With vdW-DF-C09, we obtain for LaAg3AuSi2 in Amm2 a calculated bandgap of 0.00 eV. Calculations on CdGeBr4 in C2/m with LDA yield a calculated bandgap of 2.13 eV. With HSE12s, we obtain for Ni6Cu2Zn in Fmmm (remark: doubtful: it relaxed to a cell whose proportions differ from the given one's by over 8%) a calculated bandgap of 0.00 eV. Calculations on Co8Mn in I4/mmm with vdW-DF2 yield a calculated bandgap of 0.00 eV. Calculations on Sn2ZrHfS8 in C2/m (+1.2% equibiaxial strain in (001)) with HSE06@PBE yield a calculated bandgap of 1.11 eV. Calculations on MnCrV2 in P4/mmm with HSE06 yield a calculated bandgap of 0.00 eV. With rVV10, we obtain for ZnCd3Se4 in R3m a calculated bandgap of 0.31 eV. Calculations on AuAlB4 in P6/mmm (12 GPa) with r2SCAN yield a calculated bandgap of 0.00 eV. Calculations on CoPdPtFe in I-4m2 with LDA yield a calculated bandgap of 0.00 eV. With HSE12, we obtain for MgLi5 in P-62m a calculated bandgap of 0.00 eV. With r2SCAN, we obtain for InB3P2Sb2 in Cmm2 a calculated bandgap of 0.00 eV. Calculations on W2SnS6 in P3m1 with HSE06+D3(BJ) (remark: doubtful) yield a calculated bandgap of 0.40 eV. With LDA, we obtain for Ir3Cr in P63/mmc (uniaxial strain ∥ [0001]: +2.25%, transverse dimensions constant) a calculated bandgap of 0.00 eV. Calculations on layered LiCrO2 in R-3m (-1.6% uniaxial strain along [0001]) with HSE03 (remark: not the ground state) yield a calculated bandgap of 3.79 eV. Calculations on SnGeS4 in P-42c with LDA yield a calculated bandgap of 1.03 eV. With HISS, we obtain for bcc Pu (remark: not the ground state) a calculated bandgap of 0.00 eV. Experimentally, Pu (Im-3m) has a band gap of 0 eV (ε, bcc, metallic, no gap). With HSE03, we obtain for MoSrS3 in Pm-3m (1.5 GPa) a calculated bandgap of 0.00 eV. Calculations on Al2Cd2SiGeO8F2 in C2 (uniaxial strain ∥ [010]: -2.4%, transverse dimensions constant) with DSH yield a calculated bandgap of 6.46 eV. Calculations on HfAl2MgO6 in R3 with DD-PBE0 yield a calculated bandgap of 7.93 eV. Calculations on CrTi4S4 in I4/m (same cell size and shape as V4CrS4) with PBEsol yield a calculated bandgap of 0.00 eV. With r2SCAN, we obtain for La2AsBi in P4/mmm (on the lattice of Y2AsBi) a calculated bandgap of 0.00 eV. Calculations on BaSiCl6 in Fm-3m with HSE06 yield a calculated bandgap of 4.39 eV. With HSE06, we obtain for Ni3Ge in Fm-3m a calculated bandgap of 0.00 eV. With HSE06, we obtain for CdPb5Se3Te3 in P3m1 (-1.5% equibiaxial strain in (11-20)) a calculated bandgap of 0.94 eV.